Calculated properties

DFT (LDA) gives Na3VO4 (I-42m) a calculated energy gap of 3.81 eV.
DFT-HSE06 predicts that a nanosheet of BP has a calculated energy gap of 1.34 eV.
DFT-PBEsol gives a substitutional S impurity at the N site (next to 1 Nb and 5 Zr) in NbZr<sub>3</sub>N<sub>4</sub> (Cmmm, no. 65) (sublattice concentration 1/16) an electronic DOS in a window of about ±0.4 eV centered on the Fermi energy of 0.362 states/eV per atom.
LAK predicts that a KSbS<sub>2</sub>(001) slab (C2/c, no. 15) (14.6 Å thick film) has an electron affinity of 3.20 eV.
r2SCAN+SOC predicts that neutral W on the Ti site in W<sub>2</sub>TiB<sub>6</sub> (R-3m, no. 166) (periodic cell with 36 atoms) has an electronic DOS in a window of about ±0.4 eV centered on the Fermi energy of 0.368 states/eV per atom.
DFT-PBE predicts that the (10-10) surface of K2HgAs (P63/mmc) (4.5 Å film) (remark: doubtful: it includes the strain energy of another functional's geometry) has a surface energy σ of 0.11 J/m^2.
PBE0 gives a substitutional In impurity at the Ge site in GeS<sub>2</sub> (Ibam, no. 72) (-2.4% biaxial strain in the (001) plane, 1/12 doping) a calculated energy gap between occupied and unoccupied states of 0.000 eV.
DFT-PBE predicts that neutral Sb on the Bi site (next to 4 Se and 2 Te) in a sheet of InBi<sub>2</sub>SbTe<sub>3</sub>Se<sub>3</sub> (periodic cell with 20 atoms) has an electron affinity of 4.77 eV.